Simulation summary

## α-zinc pyrovanadate
DD-r2SCANH with spin-orbit coupling results
calculated band gap: 4.9 eV

## InMoO4 (space group Cmmm)
r2SCAN+U results
calculated band gap: 1.6 eV

## Th3OsTe2 (space group C2/m)
HSE06 results
calculated band gap: 0.0 eV

## MgPt3O6 (space group Cmmm)
HSE06 results
calculated band gap: 1.4 eV